DFT results

With r2SCAN, we obtain for Cd4B6O12Te [I-43m] a volume of 11.4 Å³ per atom.

Calculations on ZnO grown in a hydrogen ambient (10^0 bar, 1100 °C, anion share 1) with Na at a doping level of 10^16.5 cm⁻³ and given a post-growth anneal at 900 °C with VASP (PBEsol) (remark: hydrogen from H2 or its compound with the anion, whichever gives it the lower chemical potential) yield a Fermi level at 300 K of 0.229 eV, an acceptor level of 0.234 eV, a log10 of the solubility per cm³ of 20.66 and a supersaturation of -1.47 eV.

With VASP (PBEsol), we obtain for a Σ5(210) aluminum grain boundary containing two Co impurity atoms a boundary energy of -0.324 J/m², a work of separation of 2.43 J/m² and a segregation energy of -1.04 eV per solute.

With HSE06, we obtain for BaO6PbTe [P312] a calculated least direct gap of 3.45 eV.

Calculations on anti-K2NiF4-type Ca4OP2 with r2SCAN yield a volume of 21.6 Å³ per atom.

With r²SCAN+rVV10, we obtain for Ge2La2Os [Cmcm] a formation energy of -0.68 eV per atom.

With r2SCAN, we obtain for AlCo3O6 [R3] a net magnetic moment of 0.00 μB per atom.

With r²SCAN+rVV10, we obtain for BaBiClO2 [Cmcm] a binding energy of a hydrogen-like donor of 162.09 meV, an orbital radius of a hydrogen-like donor of 4.3 Å and a static permittivity that screens a point charge of 11.3.

Calculations on Al2LiPt [Fm-3m] with r²SCAN+rVV10 yield a calculated band gap of 0.00 eV.

With PBE, we obtain for Co3FeNi2 [Pmm2] a net magnetic moment of 1.46 μB per atom.

Calculations on Ac2Ir3Li [R-3m] with PBE yield a net magnetic moment of 0.00 μB per atom.

With r2SCAN, we obtain for BaAl3 [I-4m2] (remark: the magnetic order is undecided) a largest atomic moment of 0.06 μB, a magnetisation of 0.03 T and a size of the spin polarisation at Fermi level of 3 %.

Calculations on Cl3In [C2/m] with r²SCAN+rVV10 yield a mean electron effective mass of 0.56 electron masses.

With PySCF (B3LYP, small basis), we obtain for HF with TFA additive at 160 °C, 3000 Pa (remark: the pressure is the additive's, beside 1,000 Pa of HF) a helper's share of the nitride's rate of 0.99, a helper's saddle energy on oxide of 0.11 eV, a log10 of the nitride's etch rate in nm/min of -0.91 and a log10 of the selectivity for nitride of 4.97.

With vdW-DF-cx, we obtain for InOBr [Pmmn] a calculated band gap of 2.06 eV.

With r²SCAN+rVV10, we obtain for the (331) surface of YPd2Sn [Fm-3m] a surface energy of 1.45 J/m².

Calculations on BaSiTc [P4/nmm] with PBE yield a volume of 30.0 Å³ per atom.

Calculations on Ge, doped with 10^19.8 cm⁻³ Ga, grown at 900 °C with VASP (PBEsol) (remark: in holes, at the solubility limit) yield a log10 of the doping limit per cm³ of 20.96.

With our DFT code (PBEsol), we obtain for Si: silicon with 1 B added and 4 Si removed, in charge state −2, structure 88e79d an energy from the start of -0.55 eV.

Calculations on O2Pa [Fm-3m] with PBE yield a formation energy of -3.55 eV per atom.

With r2SCAN, we obtain for Gd2Pt [Pnma] a density of 10.97 g/cm³, an energy above competing phases of 10 meV/atom, a cohesive energy of 5.49 eV/atom and a states at Fermi level of 0.85 per eV per atom.

With our DFT code (PBEsol), we obtain for HfO2: the (−111) surface of monoclinic HfO2 with 4 H added and 1 O removed, structure 6812c3 an energy from the start of -2.13 eV.

With Quantum ESPRESSO (ultrasoft), we obtain for Cu(substrate)/Ni3/Co1/Ni1/Re1/Zn1 strained by +2% a work function of 4.89 eV and a cap's work of separation of 5.24 J/m².

With PBE, we obtain for La2Ru [Pnnm] a volume of 32.2 Å³ per atom.

With r2SCAN, we obtain for As2Mg5Si [R-3m] a density of 2.93 g/cm³.

With r2SCAN, we obtain for Hf2Pd2Sr [I4/mmm] a density of 10.08 g/cm³, an energy above competing phases of 25 meV/atom, a cohesive energy of 5.09 eV/atom and a states at Fermi level of 0.51 per eV per atom.

Calculations on Cs2O [P-3m1] with HSE06+D3 yield a net magnetic moment of 0.00 μB per atom.

With r2SCAN, we obtain for AsSSrTa [P6_3mc] a shear modulus of 59 GPa and a Young's modulus of 147 GPa.

With r2SCAN, we obtain for AcGdLa2O6 [P2_1] (remark: the magnetic order is undecided) a largest atomic moment of 6.84 μB, a magnetisation of 0.48 T and a lead of parallel spins over the best other order of 0.0 meV per magnetic atom.

Calculations on GdOF [R-3m] with r²SCAN, with faces that a learned potential relaxed and DFT didn't yield a formation energy of a 5 nm particle, from slabs that a learned potential relaxed and DFT didn't of -4.012 eV per atom.

With an optimally tuned hybrid (PBE-based), we obtain for LiReO2F4 [P-421m] a tuned share of exact exchange at short range of 29.5 % and a spread of the Wannier function that it's tuned on of 3.60 Å².

Calculations on EuN2Th [R-3m] with r2SCAN yield a largest atomic moment of 6.60 μB, a magnetisation of 0.00 T, a size of the spin polarisation at Fermi level of 0.0 % and a lead of parallel spins over the best other order of -10 meV per magnetic atom.